First-principles data

At the DFT-PBE level, barium bismuth oxide (Ba2Bi2O5) (P21/c) (biaxial ε_∥ = +2.4%, (001) plane) (remark: doubtful) shows a harmonic average of the effective mass of holes over crystal directions of 1.399 mₑ. According to LAK, thallium cesium scandium fluoride (Tl2CsScF6) (I4/m) (4 GPa) (remark: doubtful) has a harmonic average of the effective mass of holes over crystal directions of 2.047 mₑ. At the PBEsol+D3 level, double perovskite InAgCs2F6 (Fm-3m) (remark: doubtful) shows a harmonic average of the effective mass of holes over crystal directions of 1.860 mₑ. According to DFT-PBEsol, Sc4N3F3 (C2) (+1% uniaxial strain along [100]) has a harmonic average of the effective mass of holes over crystal directions of 2.263 mₑ, a strain energy E_s of 0.323 meV atom⁻¹ and a σ (uniaxial, tension positive) of 0.826 GPa. At the DFT-PBEsol level, Ga2AlP3 (I-4m2) (on the lattice of Ga2AlAs3) shows a harmonic average of the effective mass of holes over crystal directions of 0.197 mₑ, a Voigt–Reuss–Hill shear modulus of 45.08 GPa, an aggregate Young's modulus Y (VRH) of 103.5 GPa, a C11 of 114.6 GPa and a C12 of 6.08 GPa. According to DFT-PBE, TiSiC2 (R3m) (remark: doubtful) has a harmonic average of the effective mass of holes over crystal directions of 1.423 mₑ. At the DFT-PBEsol level, gallium scandium oxide (GaScO3) (R3m) shows a harmonic average of the effective mass of holes over crystal directions of 0.647 mₑ. According to DFT-PBE, BaSrZr2O6 (Amm2) (+2.4% biaxial strain in the (100) plane) has a harmonic average of the effective mass of holes over crystal directions of 1.465 mₑ, a strain energy E_s of 13.61 meV atom⁻¹ and an average in-plane normal stress (+ tensile, − compressive) of 5.762 GPa.